Crystal	Symmetry	System	Functional	Remark	Result	lab value
MgGeO3 ilmenite	-	(0001)-oriented surface, 18.3 Å thick	MACE-MPA-0 (machine-learned potential)	-	surface energy per unit area 1.02 J/m2	-
trigonal C1 V2	P-3m1	(10-10)-oriented surface, 12.4 Å thick	PBE	-	electronic DOS in a window of about ±0.2 eV centered on the Fermi energy 0.783 states/eV per atom	-
orthorhombic S1 Zn1	Imm2	neutral missing Zn atom, +0.75% biaxial strain in the (110) plane, 32-atom supercell	PBEsol	doubtful: the moment doesn't fit the electron count, so bands are partly filled on this k-mesh	calculated width of the largest electronic gap close to E_F 2.016 eV; calculated E_gap (HOMO-LUMO) 0.000 eV	undoped S1 Zn1 (phase not stated): band gap 3.54 eV (300 K, direct)
fluorite-type CoSi2	Fm-3m	neutral Si-on-Co antisite, 24-atom cell	AM05	-	electronic DOS in a window of about ±0.4 eV centered on the Fermi energy 0.249 states/eV per atom	-
chalcopyrite LiInTe2	I-42d	(110) surface, 11.5 Å film	rev-vdW-DF2	-	electron affinity (EA) 4.19 eV	-
ε-AuSn2	-	(001)-oriented surface, 5.9 Å thick	PBEsol	-	surface energy per unit area 0.48 J/m2	-
monoclinic Al1 Ga1 In1 Li3 O6	Cm	-	PBEsol	-	calculated energy gap 3.34 eV	-
monoclinic ordered ZrS0.5Se1.5	Cm	nanosheet, layer number N = 1	revTPSS	-	electron affinity (EA) 5.19 eV	-
orthorhombic ordered Sn0.5Si0.5O2	Cmmm	(010)-oriented surface, 13.0 Å thick	PBE	-	calculated energy gap 1.36 eV	-
monoclinic Co4 Hf1 Mo2 Nb1 Si4	Pm	-	PBE	-	formation energy per atom -0.66 eV per atom	-
hexagonal Fe1 Ru3	P63/mmc	(0001)-oriented surface, 8.3 Å thick	PBEsol	doubtful	E_vac − E_F 5.19 eV	-
trigonal S1 Se1 Sn1	P3m1	nanosheet, 2-layer stack	LDA	-	ionization potential 6.13 eV	-